According to r²SCAN, PbCdSe2 (P63mc) (-3% uniaxial strain along [11-20]) has an a-axis lattice constant of 4.269 angstrom, a c-axis length of 15.69 angstrom, a ρ$_{calc}$ of 6.560 g/cm^3, a mean distance to the closest neighbouring atom of 2.714 angstrom, a minimum first-shell coordination distance d$_{min}$ of Cd of 2.661 angstrom and a distance from cadmium to the furthest atom in its first coordination sphere of 2.673 angstrom.

At the Stillinger-Weber (force field) level, Zn2Hg2SSe3 (R3m) shows a C44 of 23.11 GPa, an isotropic Poisson ratio (VRH) of 0.329, an isotropic aggregate V$_P$ of 3.827 km/s, a transverse elastic wave velocity in the polycrystal of 1.933 km/s and a Debye temperature from elastic wave velocities of 222.0 K.

At the BEEF-vdW level, Ti5RuFe4 (P4/mmm) (+2.4% uniaxial strain along [110], other dimensions held) shows a computed VBM–CBM gap of 0.00 eV.

According to HLE17, O6 Sc1 Ta1 Zr1 (P-31c) (lattice parameters set to ScTiTaO$_6$ values) has a harmonic mean of the directional hole effective masses of 1.341 mₑ.

According to r²SCAN, Hf1 In1 Zr6 (Amm2) (ε_[001] = -0.8%, uniaxial) has an atomic volume of 22.8 Å^3/atom.

According to r²SCAN, Ce1 Cu1 Hf2 N4 (Cmcm) (remark: doubtful: it includes the strain energy of another functional's geometry) has a ΔE$_f$ of -1.60 eV/atom.

At the r2SCAN+rVV10 level, PtWS4 (R-3m) shows an atomic volume of 19.3 Å^3/atom.

According to HSE, Ce1 F1 N1 (R-3m) (lattice parameters set to ThNF values) has a computed direct band gap of 2.279 eV, a harmonic mean of the directional hole effective masses of 1.284 mₑ, a G$_H$ of 23.07 GPa, a Hill-averaged Young's modulus of 51.39 GPa, a C11 of 119.4 GPa and a C12 of 24.98 GPa.

At the r²SCAN level, In6P3AsSb2 (P3m1) shows an atomic volume of 29.2 Å^3/atom.

According to r²SCAN, Ga2 S1 Te2 (R-3m) (remark: doubtful: it includes the strain energy of another functional's geometry) has a ΔE$_f$ of -0.25 eV/atom.

At the r²SCAN level, Al1 Cu1 F6 (P3) (remark: doubtful) shows a magnetic moment per atom of 0.16 μ_B/atom.

According to GGA-PBEsol, Cl1 H1 O1 Sr1 (P6$_3$mc) (remark: doubtful) has a harmonic mean of the directional hole effective masses of 4.184 mₑ.

At the rev-vdW-DF2 level, Mo2 S3 Se3 V1 (Cm) shows an a-axis lattice constant of 15.40 angstrom, a b-axis lattice constant of 3.244 angstrom, a c-axis length of 7.288 angstrom, a ρ$_{calc}$ of 5.651 g/cm^3, a mean distance to the closest neighbouring atom of 2.422 angstrom and a β (conventional cell) of 111.7 °.

At the RPA@r2SCAN level, CaNi2Al (P4/mmm) shows a ΔE$_f$ of -0.19 eV/atom.

At the r²SCAN level, Co3 Ir4 V1 (I4/mmm) (remark: doubtful) shows a transverse elastic wave velocity in the polycrystal of 3.019 km/s and a Debye temperature from elastic wave velocities of 424.5 K.

At the OFR2 level, Pd1 Pt1 V6 (Pm-3) shows a ΔE$_f$ of -0.30 eV/atom.